DFT results

When ScCoC₂ [P4/nmm] is calculated with GGA-PBEsol (remark: doubtful: two programs disagree under PBEsol), the extinction coefficient at 589 nm is 3.005 and the extinction coefficient at 193 nm is 1.724. When MgSc₂HfN₄ [P2/m] is calculated with GGA-PBEsol (remark: doubtful: two programs disagree under PBEsol), the extinction coefficient at 589 nm is 1.002. When Hf₂VSi₂ [P4/mbm] is calculated with r²SCAN (remark: doubtful: two programs disagree under PBEsol), the extinction coefficient at 589 nm is 2.852. When MoW₂Al₆ [C222] is calculated with r²SCAN (remark: doubtful: two programs disagree under PBEsol), the extinction coefficient at 589 nm is 2.645.